Q: What does Boltzmann transport at a constant relaxation time (r²SCAN's bands fitted to HSE06's, with spin-orbit coupling) give for realgar (As4S4) in P21/c?
A: The n-type PF_max (600 K, τ = 10 fs) is 16.3 μW/(cm K²), the maximum n-type power factor along the best axis at 600 K (τ = 10 fs) is 23.0 μW/(cm K²), the p-type PF_max (600 K, τ = 10 fs) is 13.8 μW/(cm K²), the p-type PF_max (best axis, 600 K, τ = 10 fs) is 19.9 μW/(cm K²), the electron conductivity effective mass at n = 10²¹ cm⁻³ and 600 K is 2.43 m₀ and the thermoelectric power for 10²¹ electrons/cm³ at 600 K assuming a constant relaxation time is -103 μV/K.

Task: estimate the Boltzmann transport at a constant relaxation time (r²SCAN's bands fitted to HSE06's, with spin-orbit coupling) result for pyrite PtP₂.
Answer: n-type PF_max (600 K, τ = 10 fs) 64.1 μW/(cm K²), maximum n-type power factor along the best axis at 600 K (τ = 10 fs) 64.1 μW/(cm K²), p-type PF_max (600 K, τ = 10 fs) 73.4 μW/(cm K²), p-type PF_max (best axis, 600 K, τ = 10 fs) 73.4 μW/(cm K²), electron conductivity effective mass at n = 10²¹ cm⁻³ and 600 K 1.43 m₀ and thermoelectric power for 10²¹ electrons/cm³ at 600 K assuming a constant relaxation time -180 μV/K

Task: estimate the Boltzmann transport at a constant relaxation time (r²SCAN's bands fitted to HSE06's, with spin-orbit coupling) result for CsCdBr₂Cl in P4/mmm, No. 123 (temperature: 600, bands: hse06, doping: 21).
Answer: n-type PF_max (600 K, τ = 10 fs) 5.4 μW/(cm K²), maximum n-type power factor along the best axis at 600 K (τ = 10 fs) 5.6 μW/(cm K²), n-type PF_best/PF_worst at 600 K and the optimal doping for the best axis 1.2, thermopower at 600 K for hole doping of 10²¹ cm⁻³ within the constant scattering time approximation 124 μV/K, conductivity mass for p-type doping of 10²¹ cm⁻³ at 600 K 1.28 m₀ and hole complexity factor at 600 K and p = 10²¹ cm⁻³ 2.5

Q: What does r²SCAN with spin-orbit coupling give for ZnAl₂GeN₄ in I4̄, No. 82 (temperature: 600, doping: 21)?
A: The n-type PF_max (600 K, τ = 10 fs) is 5.9 μW/(cm K²), the maximum n-type power factor along the best axis at 600 K (τ = 10 fs) is 6.1 μW/(cm K²), the conductivity mass for p-type doping of 10²¹ cm⁻³ at 600 K is 1.66 m₀, the p-type PF_max (600 K, τ = 10 fs) is 87.5 μW/(cm K²) and the p-type PF_max (best axis, 600 K, τ = 10 fs) is 109.4 μW/(cm K²).